Simulation summary

* 2H-vanadium(IV) sulfide [No. 194]: r2SCAN+rVV10+SOC D(E) averaged from about 0.2 eV below to about 0.2 eV above EF 0.157 states/eV per atom, largest atomic spin magnetic moment 1.006 Bohr magnetons, magnitude of the largest atomic orbital magnetic moment 0.007 Bohr magnetons